Formula, Symmetry, Case, Functional, Remark, Result
wurtzite GaN, P63mc, S on N's site next to interstitial N, DFT-HSE06, S_N–N_i(+4) has rearranged away from the named sites; S_N–N_i(+4) may not be converged; shallow levels aren't counted, highest stable q 4 e
elemental silicon-I, -, single vacancy next to Se at a substitutional site (V_Si–Se_Si), DFT-HSE06, shallow levels aren't counted, highest stable q 1 e; lowest stable charge state q_min -1 e
monoclinic zirconium(IV) oxide, -, vacancy on the Zr sublattice next to a Si substitutional on Zr (V_Zr–Si_Zr), DFT-HSE06, the host may rearrange around Si_Zr–v_Zr(0); shallow levels aren't counted, highest stable q 0 e
zinc-blende gallium monophosphide, #216, Zn substitutional on Ga next to a Zn substitutional on Ga (Zn_Ga–Zn_Ga), DFT-HSE06, shallow levels aren't counted, highest stable q 0 e; lowest stable charge state q_min -2 e
α-quartz silicon(IV) oxide, #154, F substitutional on O next to an As substitutional on Si (F_O–As_Si), DFT-HSE06, shallow levels aren't counted, highest stable q 2 e; lowest stable charge state q_min -2 e
4H-SiC, P63mc, B on Si's site next to Sc on Si's site, DFT-HSE06, shallow levels aren't counted, highest stable q 0 e; lowest stable charge state q_min -2 e
wurtzite aluminium nitride, #186, Li substitutional on Al next to a Ge substitutional on Al (Li_Al–Ge_Al), DFT-HSE06, shallow levels aren't counted, highest stable q 1 e; lowest stable charge state q_min -1 e
c-diindium trioxide, -, vacancy on the In sublattice next to a Hf substitutional on In (V_In–Hf_In), DFT-HSE06, Hf_In–v_In(+2) can rearrange into a lower defect; the host may rearrange around Hf_In–v_In(+2); shallow levels aren't counted, highest stable q 2 e